{"formula": "elementary step SiClI₂* → SiI₂* + Cl* on the Si-terminated (210) surface of HfSi (cell with b < c < a)", "xc": "harmonic transition-state theory on r²SCAN+rVV10//rev-vdW-DF2", "remark": "the same calculation in rev-vdW-DF2 missed its lab check on barriers; only an estimate, as no saddle converged", "log10(k_1/s⁻¹), forward step, T = 200 °C": 10.1, "log10(k_1/s⁻¹), forward step, T = 300 °C": 10.5, "log10(k_1/s⁻¹), forward step, T = 400 °C": 10.8, "log10 of the reverse reaction rate per site in s⁻¹ at unit coverages and 300 °C": 5.9}
{"formula": "reaction Cu(CH3C(O)CHC(CH2)O)(P(CH3)3)* → Cu(P(CH3)3)* + CH3C(O)CHC(CH2)O* on Al/Cu-terminated η2-CuAl(001) (axes b < c < a)", "xc": "harmonic transition-state theory on r²SCAN+rVV10//rev-vdW-DF2", "remark": "the same calculation in rev-vdW-DF2 missed its lab check on barriers; a bond is so stretched that an adsorbate may be little more than its pieces", "log10(k_1/s⁻¹), forward step, T = 200 °C": 10.1, "log10(k_1/s⁻¹), forward step, T = 300 °C": 10.5, "log10(k_1/s⁻¹), forward step, T = 400 °C": 10.8}
{"formula": "bond scission in Ta(CH₃)₂(NH₂)Cl₂* to give Ta(CH₃)(NH₂)Cl₂* and CH₃* on the N-terminated ε-TaN(10-11) slab", "xc": "harmonic transition-state theory on RPBE//rev-vdW-DF2", "remark": "a bond is so stretched that an adsorbate may be little more than its pieces", "log10(k_1/s⁻¹), forward step, T = 200 °C": 11.3, "log10(k_1/s⁻¹), forward step, T = 300 °C": 11.6, "log10(k_1/s⁻¹), forward step, T = 400 °C": 11.8}
{"formula": "reaction HI* + O* → OH* + I* on Al-terminated D023-ZrAl3(110)", "xc": "harmonic transition-state theory on RPBE//rev-vdW-DF2", "remark": "no saddle was found on the path", "log10 of the forward rate constant in site⁻¹ s⁻¹ at 200 °C and unit coverages": 12.3, "log10 of the forward rate constant in site⁻¹ s⁻¹ at 300 °C and unit coverages": 12.5, "log10 of the forward rate constant in site⁻¹ s⁻¹ at 400 °C and unit coverages": 12.6, "log10 of the reverse reaction rate per site in s⁻¹ at unit coverages and 300 °C": 0.7}
{"formula": "the reaction RuO(C6H6)* → Ru(C6H6)* + O* on Ru(0001)", "xc": "harmonic transition-state theory on rev-vdW-DF2", "remark": "this method missed its lab check on barriers; an adsorbate's ring lies on the surface, and has nearly left its metal", "log10(k_1/s⁻¹), forward step, T = 200 °C": 9.7, "log10(k_1/s⁻¹), forward step, T = 300 °C": 10.4, "log10(k_1/s⁻¹), forward step, T = 400 °C": 10.9}
{"formula": "the reaction H2* → 2 H* on Al-terminated Al3Ta(110) precovered with 21.5 H per nm²", "case": "1.4 nm² cell", "xc": "harmonic transition-state theory on r²SCAN+rVV10//rev-vdW-DF2", "remark": "the same calculation in rev-vdW-DF2 missed its lab check on clean surfaces' barriers; the barrier may be too high, as the path starts above the reactants' lowest state; the layer rearranges into a higher form than its reference, and a lower one may exist; the layer is metastable", "log10(k_1/s⁻¹), forward step, T = 200 °C": -3.2, "log10(k_1/s⁻¹), forward step, T = 300 °C": -0.9, "log10(k_1/s⁻¹), forward step, T = 400 °C": 0.8, "log10 of the unblocked reaction probability per gas-surface encounter at 300 °C (no blocking by the layer)": -13.1}
{"formula": "the reaction MoO2(acac)2* → MoO2(acac)* + acac* on Mo(321) precovered with 16.2 B per nm²", "case": "1.67 nm² cell, acac: acetylacetonate", "xc": "harmonic transition-state theory on RPBE//rev-vdW-DF2", "remark": "the barrier may be too high, as the path starts above the reactants' lowest state; may be too fast, as any rise to the separated fragments isn't counted", "log10(k_1/s⁻¹), forward step, T = 200 °C": -5.0, "log10(k_1/s⁻¹), forward step, T = 300 °C": -2.0, "log10(k_1/s⁻¹), forward step, T = 400 °C": 0.2, "reactive sticking coefficient at 300 °C (log10)": -11.7}
{"formula": "reaction Ir(cod)(Cp)* → Ir(Cp)* + cod* on Ir(211) precovered with 1.6 (Cp) per nm²", "case": "1.82 nm² cell, cod: 1,5-cyclooctadiene", "xc": "harmonic transition-state theory on r²SCAN+rVV10//rev-vdW-DF2", "remark": "the same calculation in rev-vdW-DF2 missed its lab check on clean surfaces' barriers; an adsorbate's ring lies on the surface, and has nearly left its metal; the barrier may be far too high, as the path may not begin at the reactant's lowest pose; the path may rise further; only an estimate, as no saddle converged; may be too fast, as any rise to the separated fragments isn't counted", "log10(k_1/s⁻¹), forward step, T = 200 °C": -15.2, "log10(k_1/s⁻¹), forward step, T = 300 °C": -10.0, "log10(k_1/s⁻¹), forward step, T = 400 °C": -6.3}
{"formula": "reaction Ru(dmbd)(CO)3* → Ru(CO)3* + dmbd* on Al-terminated RuAl(100) precovered with 1.2 dmbd per nm²", "case": "1.61 nm² cell, dmbd: 2,3-dimethylbutadiene", "xc": "harmonic transition-state theory on RPBE//rev-vdW-DF2", "remark": "may be too fast, as any rise to the separated fragments isn't counted; the reactant is unbound in this method, so this means little", "log10(k_1/s⁻¹), forward step, T = 200 °C": 7.2, "log10(k_1/s⁻¹), forward step, T = 300 °C": 8.4, "log10(k_1/s⁻¹), forward step, T = 400 °C": 9.2}
{"formula": "the reaction Ti(N(CH3)2)2Cl2* + SiCl3* → Ti(N(CH3)2)2Cl* + SiCl4* on Si/Ti-terminated C54-TiSi2(131) (axes a < b < c)", "xc": "harmonic transition-state theory on r²SCAN+rVV10//rev-vdW-DF2", "remark": "the same calculation in rev-vdW-DF2 missed its lab check on barriers; close to its periodic image, so may depend on the cell's size; only an estimate, as no saddle converged; further bonds break past the saddle", "log10 of the forward rate constant in site⁻¹ s⁻¹ at 200 °C and unit coverages": -2.0, "log10 of the forward rate constant in site⁻¹ s⁻¹ at 300 °C and unit coverages": 0.8, "log10 of the forward rate constant in site⁻¹ s⁻¹ at 400 °C and unit coverages": 2.7, "log10 of the reverse reaction rate per site in s⁻¹ at unit coverages and 300 °C": 12.8}
{"formula": "the reaction Al(iPr-amd)(CH3)* → Al(CH3)* + iPr-amd* on Al/Cu-terminated θ-CuAl2(101)", "case": "iPr-amd: N,N'-diisopropylacetamidinate", "xc": "harmonic transition-state theory on r²SCAN+rVV10//rev-vdW-DF2", "remark": "the same calculation in rev-vdW-DF2 missed its lab check on barriers; the surface itself rearranges", "log10(k_1/s⁻¹), forward step, T = 200 °C": -3.9, "log10(k_1/s⁻¹), forward step, T = 300 °C": -1.1, "log10(k_1/s⁻¹), forward step, T = 400 °C": 0.8, "log10 of the reverse reaction rate per site in s⁻¹ at unit coverages and 300 °C": 1.2}
{"formula": "Si(CH₃)₃(N(C(CH₃)(NCH₃))(CH₃))* → Si(CH₃)₂(N(C(CH₃)(NCH₃))(CH₃))* + CH₃* on the (111) surface of nickel", "xc": "harmonic transition-state theory on optB88-vdW//rev-vdW-DF2", "remark": "the same calculation in rev-vdW-DF2 missed its lab check on barriers", "log10(k_1/s⁻¹), forward step, T = 200 °C": 3.0, "log10(k_1/s⁻¹), forward step, T = 300 °C": 4.6, "log10(k_1/s⁻¹), forward step, T = 400 °C": 5.8, "log10 of the reverse reaction rate per site in s⁻¹ at unit coverages and 300 °C": -2.5, "reactive sticking coefficient at 300 °C (log10)": -3.6}
{"formula": "reaction Ni(dmap)2* → Ni(CH3N(CH3)CH2C(CH3)O)(dmap)* + H* on Al/Ni-terminated NiAl(110) precovered with 4.9 Al(CH3) per nm²", "case": "1.64 nm² cell, dmap: 1-dimethylamino-2-propoxide", "xc": "harmonic transition-state theory on optB88-vdW//rev-vdW-DF2", "remark": "the same calculation in rev-vdW-DF2 missed its lab check on clean surfaces' barriers; the layer rearranges into a higher form than its reference, and a lower one may exist; an adsorbed state may be short-lived; the barrier may be too high, as the path starts above the reactants' lowest state", "log10(k_1/s⁻¹), forward step, T = 200 °C": 1.7, "log10(k_1/s⁻¹), forward step, T = 300 °C": 3.9, "log10(k_1/s⁻¹), forward step, T = 400 °C": 5.4}
{"formula": "elementary step *SiBr₃ → *SiBr₂ + *Br over Sc/Si-terminated ScSi(010) (lattice parameters ordered c < a < b)", "xc": "harmonic transition-state theory on r²SCAN+rVV10//rev-vdW-DF2", "remark": "the same calculation in rev-vdW-DF2 missed its lab check on barriers; further bonds break past the saddle", "log10(k_1/s⁻¹), forward step, T = 200 °C": 12.0, "log10(k_1/s⁻¹), forward step, T = 300 °C": 12.0, "log10(k_1/s⁻¹), forward step, T = 400 °C": 12.1, "log10 of the reverse reaction rate per site in s⁻¹ at unit coverages and 300 °C": -0.7}
{"formula": "elementary step PCH₃* + * → CH₃* + P* on Cu(111)", "xc": "harmonic transition-state theory on r²SCAN+rVV10//rev-vdW-DF2", "remark": "the same calculation in rev-vdW-DF2 missed its lab check on barriers", "log10(k_1/s⁻¹), forward step, T = 200 °C": -1.4, "log10(k_1/s⁻¹), forward step, T = 300 °C": 1.1, "log10(k_1/s⁻¹), forward step, T = 400 °C": 2.9, "log10 of the reverse reaction rate per site in s⁻¹ at unit coverages and 300 °C": 5.8}
{"formula": "*Co(CO)₃(NO) → *Co(CO)₃ + *NO on CoSi(100) (Co/Si-terminated, Si precoverage 13.7 nm⁻²)", "case": "periodic surface cell of 1.17 square nanometres", "xc": "harmonic transition-state theory on rev-vdW-DF2", "remark": "this method missed its lab check on clean surfaces' barriers; an adsorbed state may be short-lived; the surface itself rearranges; may be too fast, as any rise to the separated fragments isn't counted", "log10(k_1/s⁻¹), forward step, T = 200 °C": 8.9, "log10(k_1/s⁻¹), forward step, T = 300 °C": 9.6, "log10(k_1/s⁻¹), forward step, T = 400 °C": 10.1}
{"formula": "surface Al(C₂H₅)₃ splitting into Al(C₂H₅)₂ and C₂H₅, all adsorbed, on Al/Sc-terminated Al₃Sc(111) precovered with 2.5 acac per nm²", "case": "2.03 nm² cell, acac: acetylacetonate", "xc": "harmonic transition-state theory on optB88-vdW//rev-vdW-DF2", "remark": "the same calculation in rev-vdW-DF2 missed its lab check on clean surfaces' barriers; the layer rearranges into a higher form than its reference, and a lower one may exist; may be too fast, as any rise to the separated fragments isn't counted", "log10(k_1/s⁻¹), forward step, T = 200 °C": 6.0, "log10(k_1/s⁻¹), forward step, T = 300 °C": 7.2, "log10(k_1/s⁻¹), forward step, T = 400 °C": 8.0}
{"formula": "Pt(CO)₂* → Pt(CO)* + CO* on Pt(111)", "xc": "harmonic transition-state theory on r²SCAN+rVV10//rev-vdW-DF2", "remark": "the same calculation in rev-vdW-DF2 missed its lab check on barriers", "log10(k_1/s⁻¹), forward step, T = 200 °C": 11.2, "log10(k_1/s⁻¹), forward step, T = 300 °C": 11.5, "log10(k_1/s⁻¹), forward step, T = 400 °C": 11.7, "log10 of the reverse reaction rate per site in s⁻¹ at unit coverages and 300 °C": 9.7}
{"formula": "H transfer to the surface (SiH₃Cl* → SiH₂Cl* + H*) on the Si-terminated NiSi₂(111) slab with a preadsorbed Cl layer of 9.5 atoms nm⁻²", "case": "periodic surface cell of 1.15 square nanometres", "xc": "harmonic transition-state theory on rev-vdW-DF2", "remark": "this method missed its lab check on clean surfaces' barriers; the surface itself rearranges; the layer rearranges into a higher form than its reference, and a lower one may exist", "log10(k_1/s⁻¹), forward step, T = 200 °C": -7.5, "log10(k_1/s⁻¹), forward step, T = 300 °C": -4.2, "log10(k_1/s⁻¹), forward step, T = 400 °C": -1.9, "log10 of the reverse reaction rate per site in s⁻¹ at unit coverages and 300 °C": 4.1, "log10 of the unblocked reaction probability per gas-surface encounter at 300 °C (no blocking by the layer)": -17.0}
{"formula": "reaction Rh(cod)(Cp)* → Rh(cyclo[CCH2CH2CHCHCH2CH2CH])(Cp)* + H* on Rh(211) precovered with 7.9 O per nm²", "case": "1.78 nm² cell, cod: 1,5-cyclooctadiene", "xc": "harmonic transition-state theory on optB88-vdW//rev-vdW-DF2", "remark": "the same calculation in rev-vdW-DF2 missed its lab check on clean surfaces' barriers; the surface itself rearranges; the layer rearranges into a higher form than its reference, and a lower one may exist; an adsorbate's ring lies on the surface, and has nearly left its metal; the barrier may be too high, as the path starts above the reactants' lowest state; may be too fast, as any rise to the separated fragments isn't counted", "log10(k_1/s⁻¹), forward step, T = 200 °C": 4.8, "log10(k_1/s⁻¹), forward step, T = 300 °C": 6.3, "log10(k_1/s⁻¹), forward step, T = 400 °C": 7.4}
{"formula": "elementary step SiCl₃I* → SiCl₃* + I* at the Si/Ti-terminated (0001) surface of Ti₅Si₃", "xc": "harmonic transition-state theory on r²SCAN+rVV10//rev-vdW-DF2", "remark": "the same calculation in rev-vdW-DF2 missed its lab check on barriers; run without spin, with rev-vdW-DF2's change with spin added; the program warned about an electronic state; it probably has a faster way to split", "log10(k_1/s⁻¹), forward step, T = 200 °C": 9.4, "log10(k_1/s⁻¹), forward step, T = 300 °C": 9.9, "log10(k_1/s⁻¹), forward step, T = 400 °C": 10.3, "log10 of the reverse reaction rate per site in s⁻¹ at unit coverages and 300 °C": -12.9, "reactive sticking coefficient at 300 °C (log10)": 0.0}
{"formula": "the reaction MoP(PF3)3* → MoP(PF3)2* + PF3* on Mo/N-terminated β-Mo2N(001)", "xc": "harmonic transition-state theory on RPBE//rev-vdW-DF2", "remark": "the program warned about an electronic state; only an estimate, as no saddle converged", "log10(k_1/s⁻¹), forward step, T = 200 °C": 4.1, "log10(k_1/s⁻¹), forward step, T = 300 °C": 5.5, "log10(k_1/s⁻¹), forward step, T = 400 °C": 6.5, "log10 of the reverse reaction rate per site in s⁻¹ at unit coverages and 300 °C": 10.1}
{"formula": "the reaction Ni(Cp)* → Ni* + (Cp)* on Ni/Si-terminated NiSi(010) (axes b < a < c)", "xc": "harmonic transition-state theory on optB88-vdW//rev-vdW-DF2", "remark": "the same calculation in rev-vdW-DF2 missed its lab check on barriers", "log10(k_1/s⁻¹), forward step, T = 200 °C": 5.7, "log10(k_1/s⁻¹), forward step, T = 300 °C": 6.9, "log10(k_1/s⁻¹), forward step, T = 400 °C": 7.8, "log10 of the reverse reaction rate per site in s⁻¹ at unit coverages and 300 °C": 5.3}
{"formula": "reaction CoCp(CO)2* → Co(CO)2* + (Cp)* on Si-terminated CoSi2(111) precovered with 8.1 H per nm²", "case": "periodic surface cell of 1.49 square nanometres", "xc": "harmonic transition-state theory on optB88-vdW//rev-vdW-DF2", "remark": "the same calculation in rev-vdW-DF2 missed its lab check on clean surfaces' barriers; the layer has a lower arrangement that the search missed; DFT didn't follow the whole path; may be too fast, as any rise to the separated fragments isn't counted", "log10(k_1/s⁻¹), forward step, T = 200 °C": 5.9, "log10(k_1/s⁻¹), forward step, T = 300 °C": 7.2, "log10(k_1/s⁻¹), forward step, T = 400 °C": 8.0, "log10 of the unblocked reaction probability per gas-surface encounter at 300 °C (no blocking by the layer)": 0.0}